DFT results

crystal; space group; case; functional; remark; result
Zr3InN; Pmmm, no. 47; -; DFT (r2SCAN); -; "lattice parameter a 3.340 Å; unit-cell parameter b 4.390 Å; c 6.390 Å; crystallographic density D_x 7.133 g/cm3; ⟨d_NN⟩ 2.423 Å"
Hg3ZnTe4; Pm; -1.2% uniaxial strain along [100]; PBE0-1/3; -; calculated E_g^dir 1.582 eV
MgTiRuIr; F-43m, no. 216; -; TPSS; -; average volume per atom 15 Å3/atom
Ta3AlC2 MAX phase; -; -; DFT (r2SCAN); without LO-TO splitting; highest Γ-point phonon frequency 699 cm-1
Cs2Al2P2S; C2/m, no. 12; +1% (001) biaxial strain; HSE12s+SOC; -; "calculated E_g^dir 2.817 eV; strain energy per atom 1.411 meV/atom; average of the two in-plane principal stresses (tension taken as positive) 0.796 GPa"
AgCu2Br4; I-4, no. 82; in the AgCu2I4 lattice; OFR2; -; calculated bandgap 0.0 eV
AgCuGa2Te3S; Cm, no. 8; +3% (001) biaxial strain; r2SCAN+SOC; -; average volume per atom 27 Å3/atom
TaNb2SiC4; P3m1, no. 156; pressurized to 4.5 GPa; PET-OMat-S (machine-learned potential); -; average volume per atom 13 Å3/atom
Ta3Pd2; I4/mmm, no. 139; +2% (001) biaxial strain; DFT (r2SCAN); -; "lattice parameter a 3.350 Å; c 15.13 Å; crystallographic density D_x 14.78 g/cm3; ⟨d_NN⟩ 2.767 Å; shortest Ta–neighbor distance in the first coordination shell 2.740 Å; distance from Ta to its farthest first-shell neighbor 3.350 Å"
HfSn2S3Se3; P3m1, no. 156; -; rev-vdW-DF2; -; calculated bandgap 0.6 eV
PdRh2Ga3; P4/mmm; -; PBEsol+DMFT; -; "largest lasting magnetic moment of any d shell in the paramagnetic regime 0.024 μB; largest equal-time local magnetic moment of any d shell 1.172 μB; m*/m_band 1.067"
LaNi; Cmcm; -; mBEEF; -; "near-Fermi-level density of states (DOS, window half-width ≈ 0.2 eV) 0.832 states/eV per atom; mean carrier speed at the Fermi energy 3.985 10⁵ m/s"
V5Au; Cmmm, no. 65; -; DFT (r2SCAN); -; "crystallographic density D_x 9.041 g/cm3; ⟨d_NN⟩ 2.497 Å; lattice parameter a 4.411 Å; unit-cell parameter b 12.26 Å; c 3.067 Å; mean distance d_avg of the 8 nearest atoms from the Au site 2.693 Å"
Co3PtMn4; Im-3m; -; DFT (r2SCAN); -; magnetic moment per atom 2.1 μB per atom
Hg3Mg3S5Te; P3m1, no. 156; -; hybrid DFT (HSE06); -; formation energy from the elements -0.9 eV per atom
GaGe2Bi; I-42d, no. 122; -; PET-OMat-S (machine-learned potential); "metallic, and in good metals electrons carry most of the heat; the lattice part leaves out scattering by electrons, so may be too high"; "lowest zone-centre optic mode frequency (negative when imaginary) 47.49 cm-1; average κ_L at 300 K 7.237 W m⁻¹ K⁻¹; κ_L perpendicular to c at 300 K 7.286 W m⁻¹ K⁻¹; c-axis phonon thermal conductivity κ_ph at T = 300 K 7.139 W m⁻¹ K⁻¹; orientation-averaged phonon thermal conductivity at 300 K for isotopically pure material 7.327 W m⁻¹ K⁻¹"
LiCo2P2; I4/mmm, no. 139; -; DFT (PBEsol); -; "second-order elastic constant C33 276.8 GPa; second-order elastic constant C44 53.82 GPa; ν_H 0.290; isotropic aggregate V_P 6.945 km s⁻¹; v_t (polycrystal) 3.778 km s⁻¹; Debye temperature Θ_D from the average sound velocity 545.9 K"
ScTiMo4; F-43m, no. 216; -; PET-MAD-S 1.6 (machine-learned potential); -; formation energy from the elements 0.0 eV per atom
TiS; P-62m; -; HISS; -; lowest zone-centre optic mode frequency (negative when imaginary) 98.05 cm-1
CsNaS; R-3m, no. 166; -; DFT (PBEsol); doubtful; m_h* (harmonic average over directions) 6.812 mₑ
Na2HgSiSe4; I-42m, no. 121; -; PET-OMat-S (machine-learned potential); -; "arithmetic mean of the Voigt and Reuss shear moduli 10.23 GPa; modulus of elasticity (Hill average) 26.95 GPa; second-order elastic constant C11 30.65 GPa; second-order elastic constant C12 23.36 GPa; second-order elastic constant C13 10.70 GPa; second-order elastic constant C33 77.92 GPa"
Zr4InC2Se; P-6m2; -; DFT (LDA); -; near-Fermi-level density of states (DOS, window half-width ≈ 0.2 eV) 0.221 states/eV per atom
V2In2N; R-3m, no. 166; -; DFT (PBEsol); doubtful: the cell may not be fully relaxed; lowest zone-centre optic mode frequency (negative when imaginary) 54.94 cm-1
SrCaNCl; P-3m1; -; DFT (PBEsol); -; "lowest zone-centre optic mode frequency (negative when imaginary) 52.13 cm-1; ε_∞ (isotropic average) 4.773; isotropically averaged refractive index n(λ → ∞) 2.185; n_e − n_o -0.096"
V3Ru; Cmcm; -; mBEEF; -; near-Fermi-level density of states (DOS, window half-width ≈ 0.2 eV) 0.531 states/eV per atom
MgSr2Zn; Fm-3m; -; hybrid DFT (HSE06); -; "second-order elastic constant C44 17.44 GPa; ν_H 0.230; isotropic aggregate V_P 3.471 km s⁻¹; v_t (polycrystal) 2.055 km s⁻¹; Debye temperature Θ_D from the average sound velocity 209.1 K"
MgBi2HfO6; R3; +3% shear strain between [11-20] and [0001]; DFT (r2SCAN); -; calculated E_g^dir 3.642 eV
CaCu2O3; Cmmm, no. 65; -; DFT (LDA); -; average volume per atom 11 Å3/atom
V4GaSnC2; P-6m2, no. 187; -; AM05; -; average volume per atom 12 Å3/atom
In2Ga2PAs3; P3m1; at 4 GPa; HSE12s; -; calculated E_g^dir 0.845 eV
K2AgSb; Cmcm, no. 63; -; vdW-DF-cx; -; formation energy from the elements -0.4 eV per atom
In2ZnSnN4; Pm, no. 6; -; DFT (PBEsol); -; lowest zone-centre optic mode frequency (negative when imaginary) 80.49 cm-1